First-principles data

F interstitial at the NiSi2(111)/3C-SiC(111) coincidence interface with both sides Si-terminated, optimal segregation site, A = 1.13 nm² per solute, coincidence lattice of 9:13 surface meshes, azimuthal rotation 13.9°, SiC strained by 2.9% and 2.9% by r²SCAN (remark: an idealized interface, with no sites tried inside the SiC) -> r_min(F–Si) measured from the solute 1.60 angstrom, q_Bader of the F solute -0.93 e, Voronoi atomic volume of segregated F 15.4 Å3